Computed values

r2SCAN meta-GGA run on amorphous In-Ga-Zn oxide (In:Ga:Zn = 2:3:1), O atom (bonded to 2 In and 1 Ga; 3.91 Å from the defect) at an O vacancy holding two H (charge +2; as one H on metal and a hydroxyl; the missing O was bonded to 2 In and 2 Ga; nearest metals Ga at 1.9 Å, Ga at 2.4 Å, In at 2.5 Å, In at 3.0 Å and In at 3.4 Å) (remark: not checked against measurements; a learned potential made the glass; without the cell's charged background, about 0.2 eV higher per unit of positive charge; with the core hole its sign may differ) finished: initial-state O 1s binding-energy shift (relative to its element's mean in the defect-free film) = 0.27 eV, initial-state O 1s binding-energy shift (relative to the same atom without the defect) = 0.23 eV
r2SCAN+rVV10 run on clean GaP(110), etch step PF3(g) → F (on 1 Ga) + PF2 (on 1 P) (PF3 breaking its P-F bond), 1.25 nm² surface cell finished: Bader charge of the reacting Ga atom at the transition state = 1.17 e, Bader charge of the reacting P atom at the transition state = 1.86 e, Bader charge of the reacting F atom at the transition state = -0.74 e
RPBE run on diffusion of the interstitial N along the Σ5 (310)[001] symmetric tilt grain boundary in fluorite NiSi2 (remark: not checked against measurements) finished: migration barrier (along [001]) = 1.52 eV, migration barrier (along [1-30]) = 1.67 eV, migration barrier in the easiest direction minus the bulk's = 1.20 eV, migration barrier in the easiest direction minus the bulk's, plus the segregation energy = -0.59 eV
r2SCAN meta-GGA run on zinc-blende SiGe (space group F-43m, #216), Cu_{Si} defect, alloy with ordered site occupancy, spin-only moment 0 μ_B at charge state -1, 1 μ_B at charge state -2 (remark: the spin is unsure; such values missed their lab check) finished: emission width at 0 K (electron capture at charge -1) = 0.07 eV, emission width at 0 K (hole capture at charge -2) = 0.06 eV
HSE06 hybrid DFT run on Si dangling bond (backed by three O) with added Cl near the interface of SiO2 on Si0.5Ge0.5(001) strained to Si, distance from interface 2 into the amorphous SiO2: 3.2 Å (remark: one site in one model; shallow levels aren't counted; a lower structure may be missing) finished: stable charge across the gap of Si0.5Ge0.5 = 0.00 e
r2SCAN+rVV10 run on Sn(NMe2)4 adsorbed on Si(100)-(2×1), with one NH2 and one H on each dimer, and every NH2 on the same side of the row, molecular adsorption, coverage 0.85 nm⁻² (remark: not checked against measurements) finished: adsorption energy (negative if bound) = -0.83 eV
r2SCAN meta-GGA run on 1.3×10²¹ cm⁻³ Ti-doped SiC (polytype 4H, P63mc, C-site dopant fraction 2.78%), periodic array of neutral dopants, site beside 4 Si (quasi-cubic), at the undoped r2SCAN lattice, site symmetry m (remark: not checked against measurements) finished: mean nearest-neighbor distance of Ti = 2.333 Å, shortest nearest-neighbor distance of Ti = 2.231 Å, longest nearest-neighbor distance of Ti = 2.669 Å, displacement of Ti from the lattice site = 1.06 Å, mean nearest-neighbor distance of the replaced atom in the undoped host = 1.887 Å, mean linear lattice strain if the cell were freed = 0.615 %
PBEsol + Landauer transport run on Co-for-Ni substitution at the (111) twin boundary of MnP-structure NiSi, solute concentration per unit boundary area: 0.88 nm⁻² (remark: the same calculation in r2SCAN missed its lab check on pure metals' clean boundaries; the solute hardly binds there; the solute's site lies off the boundary plane; may not be converged) finished: specific resistance added to the clean boundary's = 0.040 fΩ m², specific resistance = 1.51 fΩ m², mean electron reflection probability = 48.4 %, Landauer conductance per area = 0.3208 ×10¹⁵ S/m²
r2SCAN meta-GGA run on beta-Ga2O3, Si_{Ga}–Li_{Ga}, q = -1, 4-fold and 6-fold coordinated Ga sites, host Ga–O bond lengths 1.84–1.87 Å and 1.94–2.07 Å, respectively finished: Bader charge of O (one atom 0.9 Å from the defect's centre) = -1.49 e, Bader charge of O (one atom 2.2 Å from the defect's centre) = -1.48 e, Bader charge of O (one atom 2.3 Å from the defect's centre) = -1.31 e, Bader charge of O (one atom 2.4 Å from the defect's centre) = -1.30 e, Bader charge of Ga (one atom 2.7 Å from the defect's centre, the lower in value of 2 sorts there) = 1.92 e, Bader charge of Ga (one atom 2.7 Å from the defect's centre, the higher in value of 2 sorts there) = 1.99 e
r2SCAN+rVV10 on rev-vdW-DF2 geometries run on bare Cu(100), ordered monolayer of the carboxylic acid C12H25NO2 (R-COOH → RCOO* + ½ H2, R = 11-aminoundecyl), 3.94 molecules per nm², 1 per cell (remark: not checked against measurements) finished: reaction energy per molecule (from the uncoated surface and the gas, negative if favourable) = -2.21 eV, work function of the uncoated surface = 4.66 eV
r2SCAN+rVV10 run on tetragonal (P42/nmc) HfO2 with Sc on 3.12% of the cation sites and H on 1.56% of the anion sites, stress-free, one quasi-random Hf31ScO63H cell finished: mean bond length of H = 2.092 Å
LAK on r2SCAN geometries run on 4H-SiC (P63mc) doped with 7.6×10²⁰ cm⁻³ Bi (1.56% of the C sublattice), neutral dopant in a periodic supercell, hexagonal site with 4 Si neighbors, undoped r2SCAN lattice parameters, 3m site symmetry, without SOC (remark: not checked against measurements) finished: theoretical band gap of the undoped host = 3.008 eV
HISS run on interstitial-type O defect near the interface of an orthorhombic HfO2(100) layer on non-crystalline SiO2, 0.1 Å into the orthorhombic HfO2 from interface 1, bonded to 1 Hf + 1 O at charge +1, bonded to 1 Hf + 1 Si at charge -2 (remark: one site in one model; the same calculation in HSE06 missed its lab check) finished: transition level above valence band of orthorhombic HfO2 (+1/0) = 2.29 eV, transition level above valence band of orthorhombic HfO2 (0/-2) = 2.80 eV
HISS run on 4H-SiC, H_{i}–O_{C}, hexagonal C site, spin moment 0 μB in charge state +3 and 1 μB in charge state +2 (remark: one charge is never the lowest (negative U); the pair isn't bound at some charges; such values missed their lab check) finished: vertical emission energy if radiative (electron capture at charge +3) = 1.04 eV, vertical photoionization energy (electron release from charge +2) = 2.95 eV, vertical emission energy if radiative (hole capture at charge +2) = 0.73 eV, vertical photoionization energy (hole release from charge +3) = 2.64 eV
r2SCAN+rVV10 run on wurtzite Al0.86B0.14N(0001) capacitor with short-circuited Cu(111) electrodes, 8 cation layers thick, ordered alloy with zigzag minority-cation chains, fcc Cu strained to match the film, abrupt interfaces, single domain, layers numbered from the interface the polarization points away from (remark: not checked against measurements; the electrode is strained by up to 6.1%) finished: density of states at the Fermi level in cation plane 7 = 0.0041 per eV per cation, density of states at the Fermi level in cation plane 8 = 0.027 per eV per cation
RPBE//rev-vdW-DF2 run on reaction TaH2Cp2* → TaH2(Cp)* + (Cp)* on N-terminated ε-TaN(10-11) (remark: an adsorbate's ring lies on the surface, and has nearly left its metal) finished: activation barrier from the adsorbed reactant = 0.07 eV